aminated (001) facet of monoclinic HfO$_{2}$ with bridge sites occupied by NH$_{2}$ at 3.8 groups/nm² and OH at 3.8 groups/nm², reaction O-H* + HfCl4 → O-HfCl3* + HCl, 1.06 nm² surface unit cell by rev-vdW-DF2//r2SCAN+rVV10 (remark: not checked against measurements; the slab has a lower form) => reaction energy (from the separated reactants to the adsorbed products) -1.83 eV, reaction energy (from the separated reactants to the separated products) -1.33 eV, desorption energy of the gaseous product 0.50 eV